Calculations on the 108 O atoms in amorphous In-Ga mixed oxide with a molar In-to-Ga ratio of 1:2 (quenched sample no. 6, free of defects) with r²SCAN (remark: not checked against measurements; a learned potential made the glass) yield an initial-state contribution to the oxygen 1s binding-energy shift, averaged over the 18 atoms bonded to 3 Ga and referenced to the average of all oxygen atoms of 0.22 eV, an O 1s XPS binding energy shift from the all-O average (initial-state approximation, mean of the 18 sites bonded to 2 In and 1 Ga) of -0.22 eV, an O 1s XPS binding energy shift from the all-O average (initial-state approximation, mean of the 12 sites bonded to 2 In and 2 Ga) of 0.12 eV, an initial-state contribution to the oxygen 1s binding-energy shift, averaged over the 3 atoms bonded to 3 In and referenced to the average of all oxygen atoms of -0.18 eV, an O 1s XPS binding energy shift from the all-O average (initial-state approximation, mean of the 3 sites bonded to 3 In and 1 Ga) of 0.10 eV and an O 1s XPS binding energy shift from the all-O average (initial-state approximation, mean of the 45 sites bonded to 1 In and 2 Ga) of -0.03 eV.
With binary-encounter-Bethe (BEB) theory on G0W0 levels//ωB97X-D3(BJ), we obtain for gaseous La(OH)3 (name: trihydroxolanthanum) (remark: not checked against measurements) a 12 eV total electron ionisation (EI) cross-section of 0.707 Å², a 15 eV total electron ionisation (EI) cross-section of 2.22 Å², a 20 eV total electron ionisation (EI) cross-section of 4.73 Å², a 30 eV total electron ionisation (EI) cross-section of 8.06 Å², a 50 eV total electron ionisation (EI) cross-section of 11.4 Å² and a 70 eV total electron ionisation (EI) cross-section of 12.3 Å².
With r²SCAN, we obtain for Cr substituting for Si (Cr_Si) in sinoite (disilicon dinitride oxide) (spin magnetic moments of 2 and 3 μB in charge states 0 and -1, respectively) (remark: such barriers missed their lab check, and real ones can be far lower) an E_b (Marcus), electron capture, q = 0 of 0.58 eV and a nonradiative hole capture barrier in the Marcus approximation, charge state -1 before capture of 0.87 eV.
Calculations on the reaction GeH4(g) + Cl* → GeH3* + HCl(g) (exchange with a surface group; the two bonds swap partners) at a surface Sn atom next to Ge on Cl-covered Ge(001)-2×1 (2.56 nm² cell) with transition-state theory on RPBE//r2SCAN+rVV10 (remark: not checked against measurements) yield a base-10 logarithm of the per-site rate (s⁻¹, per free site) of barrier crossing from the gas at 1 Torr and 300 °C of -15.3, a base-10 logarithm of the per-site rate (s⁻¹, per free site) of barrier crossing from the gas at 1 Torr and 400 °C of -12.5 and a base-10 logarithm of the per-site rate (s⁻¹, per free site) of barrier crossing from the gas at 1 Torr and 500 °C of -10.4.
With RPBE + harmonic transition-state theory on rescaled rev-vdW-DF2 geometries and vibrations, we obtain for inward diffusion of N at the Co/Si-terminated CoSi(100) surface (1.3 N atoms/nm², from its most stable site up to 2.15 Å deep to that 2.15 to 4.3 Å deep) (remark: not checked against measurements; a lower route may have been missed) a log₁₀ rate constant (s⁻¹) at 200 °C of -4.1, a log₁₀ rate constant (s⁻¹) at 300 °C of -1.1 and a log₁₀ rate constant (s⁻¹) at 400 °C of 1.0.
With r2SCAN+rVV10, we obtain for the etch step *AlF2 + *O + HF(g) + H2O(g) → *AlF2-F + *O-H + H2O(g) (HF splitting its H-F bond over AlF2 and O, with H2O as the proton's relay) on fluorinated (0001) surface of α-Al₂O₃, with terminal and bridging F at 5.1 and 5.1 nm⁻² respectively (computational cell spanning 1.37 nm² in the surface plane) (remark: not checked against measurements; a barrierless path may exist; a better way to the gas may need less; a higher saddle may lie on the way; no saddle was found; other bonds change too; the product isn't quite the equation's) an E_act (measured from the beginning of the reaction pathway) of 1.87 eV.
With RPBE//rev-vdW-DF2, we obtain for the reaction NiCp2(g) + 5/16 (CH3)3CNH2(g) → Ni(s) + 35/16 CpH(g) + 5/16 HCN(g) (remark: this method missed its lab check, putting depositions too far uphill) a ΔE_el for the reaction of 0.23 eV, a Gibbs free energy change at 200 °C for gaseous reactants and products each at 1 bar of -0.75 eV, a Gibbs free energy change at 300 °C for gaseous reactants and products each at 1 bar of -0.93 eV and a Gibbs free energy change at 400 °C for gaseous reactants and products each at 1 bar of -1.10 eV.
Calculations on the reaction O-MoF5* + H2O → O-MoF4(OH)* + HF (co-reactant's ligand exchange; following O-H* + MoF6 → O-MoF5* + HF; the grafted Mo is bonded to one O and one OH of the surface) on a-InGaZnO₄ with 6.9 OH/nm² (cell cross-section 1.16 nm² parallel to the surface) with transition-state theory on rev-vdW-DF2//r2SCAN+rVV10 (remark: r2SCAN+rVV10 missed its lab check on barriers; a higher saddle may lie on the way; one patch of a glass that a learned potential made; the products lie above the transition state; the saddle may be that of another motion) yield a base-10 logarithm of the per-site rate (s⁻¹, per free site) of barrier crossing from the gas at 1 Torr and 400 °C of 4.8, a log10(k/s⁻¹) from the adsorbed state at 100 °C of 6.9, a log10(k/s⁻¹) from the adsorbed state at 200 °C of 8.3, a log10(k/s⁻¹) from the adsorbed state at 300 °C of 9.3 and a log10(k/s⁻¹) from the adsorbed state at 400 °C of 9.9.
With r²SCAN, we obtain for a Ga atom (with a share of the trapped electrons; neighbours O at 1.85, 1.91 and 1.97 Å; nearest metal Zn at 2.51 Å; 4.21 Å from the defect) at interstitial H (charge -1; as a hydroxyl; nearest metals Ga at 2.4 Å, Ga at 2.6 Å, Zn at 2.6 Å, Ga at 2.7 Å and Zn at 2.9 Å) in amorphous Ga-Zn mixed oxide with a molar Ga-to-Zn ratio of 5:1 (remark: such values missed their lab check; a learned potential made the glass; metals trap two of the electrons; includes a lasting rearrangement of the glass) a ⁷¹Ga C_Q of -27.5 MHz and a quadrupole asymmetry parameter η of 0.49.
With r2SCAN+rVV10, we obtain for the band of the C-C stretch of CH2 bonded to C and Si (mixed with the C-C stretch of CH3 bonded to C; one mode per cell) at the reacting site after the step O-H* + Si(nPr)Cl3 → O-Si(nPr)Cl2* + HCl on amorphous SiO2 with 4.1 OH per nm² (1.5 nm² cell) (remark: not checked against measurements; one small patch, and a learned potential made the glass; the product may have lower forms) an IR band intensity per simulation cell (electric field along the surface normal) of 16 km/mol.
With LAK on r2SCAN geometries, we obtain for an In atom (bonded to 5 O; 2.65 Å from the defect) at an O vacancy (charge 0; the missing O was bonded to 1 In and 2 Ga; nearest metals Ga at 1.3 Å, Ga at 1.4 Å, In at 2.6 Å, Ga at 3.3 Å and In at 3.7 Å) in amorphous In-Ga mixed oxide with a molar In-to-Ga ratio of 1:5 (remark: such values missed their lab check, which had only other elements; a learned potential made the glass) a ¹¹⁵In quadrupolar coupling constant C_Q of 226 MHz.
Calculations on the 19 O atoms (those within 4 Å of the defect) at an O vacancy with one H 3.2 Å away (charge -1; as H on metal; the missing O was bonded to 1 In, 1 Ga and 2 Zn; the metals nearest to the vacant site are Ga at 1.5 Å, In at 1.9 Å, Zn at 2.2 Å, In at 3.0 Å and In at 3.6 Å) in amorphous In-Ga-Zn oxide (In:Ga:Zn = 2:1:2) with r²SCAN (remark: not checked against measurements; a learned potential made the glass; metals trap two of the electrons, and in HSE06 such forms are almost never as stable as charge +1; without the cell's charged background, about 0.2 eV higher per unit of positive charge) yield an initial-state ⟨E_B(defect) − E_B(no defect)⟩ for the O 1s level of the same atoms of -0.12 eV.
With r2SCAN+rVV10, we obtain for antimony cluster (n = 6) on a bare RuAl(110) substrate (lowest total energy among the structures sampled, no cluster-surface reaction) (remark: this method missed its lab check; the program warned about an electronic state; the slab's magnetism may be an artefact) an average adatom–adatom binding energy per atom of the cluster, isolated-adatom reference (positive = attractive) of 0.05 eV, a detachment energy of one atom to an isolated adatom of -0.01 eV, an average binding energy per atom of the supported cluster, free-atom reference (positive = bound) of 4.39 eV, a fragmentation energy, N → 4 + 2 atoms, both fragments adsorbed of 0.18 eV and a fragmentation energy, N → 3 + 3 atoms, both fragments adsorbed of 0.28 eV.
Calculations on an O vacancy near the interface of SiO₂ on strain-relaxed Si₀.₂₅Ge₀.₇₅(001) (within a-SiO₂, 1.6 Å beyond interface 2, first shell of 2 Si) with r²SCAN (remark: one site in one model; one charge is only metastable; the same calculation in HSE06 missed its lab check) yield an ε(+2/+1) − E_VBM, Si₀.₂₅Ge₀.₇₅ of -0.35 eV, an ε(+2/0) − E_VBM, Si₀.₂₅Ge₀.₇₅ of -1.48 eV and an ε(+1/0) − E_VBM, Si₀.₂₅Ge₀.₇₅ of -2.61 eV.
With G0W0@ωB97X-D3(BJ)//ωB97X-D3(BJ), we obtain for gaseous Mg(NEt2)(OH) (name: (diethylamido)(hydroxo)magnesium) (remark: not checked against measurements) an ionisation energy of occupied level 2, counted from the highest, degenerate levels grouped of 10.7 eV, an ionisation energy of occupied level 3, counted from the highest, degenerate levels grouped of 10.7 eV, an ionisation energy of occupied level 4, counted from the highest, degenerate levels grouped of 12.0 eV, an ionisation energy of occupied level 5, counted from the highest, degenerate levels grouped of 12.3 eV, an ionisation energy of occupied level 6, counted from the highest, degenerate levels grouped of 13.0 eV and an ionisation energy of occupied level 7, counted from the highest, degenerate levels grouped of 13.2 eV.
Calculations on an O atom (bonded to 4 In and 1 Zn; to 3 In and 1 Zn without the defect; 2.88 Å from the defect) at an O vacancy (charge +2; the missing O was bonded to 2 In and 1 Zn; nearest metals Zn at 2.2 Å, In at 2.3 Å, In at 2.4 Å, Zn at 2.7 Å and In at 3.0 Å) in amorphous 3:1:2 indium-gallium-zinc oxide with r²SCAN (remark: not checked against measurements; a learned potential made the glass; includes a lasting rearrangement of the glass; without the cell's charged background, about 0.2 eV higher per unit of positive charge; with the core hole its sign may differ) yield an initial-state O 1s core-level binding energy shift relative to the O average in the defect-free film of -0.01 eV and an initial-state oxygen 1s core-electron binding energy minus that of the same atom without the defect of 0.28 eV.